| compound | symmetry | system | theory | result |
|---|---|---|---|---|
| InAl3N4 | No. 8 | -1% [001] uniaxial strain | PET-OMAD-S (machine-learned potential) | energy relative to the unstrained cell 0.875 meV/atom; uniaxial stress, positive in tension -2.428 GPa |
| Sc2GaAlO6 | No. 8 | biaxial ε_∥ = +3.6%, (100) plane | PET-OMat-S (machine-learned potential) | energy relative to the unstrained cell 14.96 meV/atom; mean in-plane stress, positive in tension 5.704 GPa |
| cubic strontium disilicide | - | biaxial ε_∥ = +2.25%, (001) plane | DFT (r2SCAN) | energy relative to the unstrained cell 6.141 meV/atom; mean in-plane stress, positive in tension 1.877 GPa |
| WMoS4 | - | nanosheet, uniaxial strain ε_yy = +1%, y in-plane and ⊥ shortest lattice vector | DFT (PBE) | energy relative to the unstrained cell 1.244 meV/atom; uniaxial stress, positive in tension 1.304 N/m |
| WMoN2 | No. 164 | ε_biax = +2% in the (0001) plane, all other strains zero | PET-OMat-S (machine-learned potential) | energy relative to the unstrained cell 18.95 meV/atom; mean in-plane stress, positive in tension 14.21 GPa |
| lead zirconate titanate 50/50 | No. 87 | biaxial ε_∥ = +2%, (110) plane | PET-OMat-S (machine-learned potential) | energy relative to the unstrained cell 9.701 meV/atom; mean in-plane stress, positive in tension 5.529 GPa |
| CuPt-ordered In2PAs | R3m | -1% biaxial strain in the (0001) plane | DFT (PBE) | energy relative to the unstrained cell 2.025 meV/atom; mean in-plane stress, positive in tension -1.180 GPa |
| Ga2AsSb | No. 156 | biaxial ε_∥ = +3%, (0001) plane | PET-OMAD-S (machine-learned potential) | energy relative to the unstrained cell 16.34 meV/atom; mean in-plane stress, positive in tension 3.263 GPa |
| SnGeO4 | No. 31 | biaxial ε_∥ = -1%, (010) plane | SevenNet-0+D3(BJ) (machine-learned potential) | energy relative to the unstrained cell 1.845 meV/atom; mean in-plane stress, positive in tension -2.679 GPa |
| GeSi2C2Sn | No. 8 | biaxial ε_∥ = -1.5%, (100) plane | PET-OMat-S (machine-learned potential) | energy relative to the unstrained cell 5.671 meV/atom; mean in-plane stress, positive in tension -3.981 GPa |
| HfPtSe4 | No. 10 | biaxial ε_∥ = +0.5%, (100) plane | r²SCAN+D3(BJ) | energy relative to the unstrained cell 0.455 meV/atom; mean in-plane stress, positive in tension 0.627 GPa |
| rutile magnesium difluoride | No. 136 | biaxial ε_∥ = -0.5%, (001) plane | PBE+D3(BJ) | energy relative to the unstrained cell 0.558 meV/atom; mean in-plane stress, positive in tension -0.926 GPa |